DFT results

| formula | space group | system | theory | remark | result |
|---|---|---|---|---|---|
| cubic In₄Au₃ | No. 220 | Cu dopant on an Au site (Cu_Au), 1 in every 12 substituted | PBEsol | doubtful | density of electronic states g(E) within roughly 0.4 eV on either side of the Fermi level 0.294 states/eV per atom |
| rhombohedral ordered Sr₀.₃₇₅Ca₀.₆₂₅ (112̄0) surface | No. 166 | 10.0 Å thick | r2SCAN | - | work function φ 2.70 eV |